Computed values

Formula, Symmetry, Case, Functional, Result
NiTiGe2, "Pmn21, orthorhombic", -, optB88-vdW, electronic DOS in a window of about ±0.2 eV centered on the Fermi energy 0.464 states/eV per atom
ZrSi2C2Sn, "P3m1, trigonal", -, GGA-PBEsol, electronic DOS in a window of about ±0.2 eV centered on the Fermi energy 0.561 states/eV per atom
VMg4N4, "P-43m, cubic", (110) in-plane biaxial strain of -1.2%, LAK, electronic DOS in a window of about ±0.2 eV centered on the Fermi energy 0.284 states/eV per atom; spin polarisation of the electronic states near the Fermi level 100 %; largest local magnetic moment (spin contribution) 1.096 μ_B
InLi, "Pm-3m, cubic", -, RPBE, electronic DOS in a window of about ±0.2 eV centered on the Fermi energy 0.291 states/eV per atom; Fermi-surface average of vF 12.39 10⁵ m/s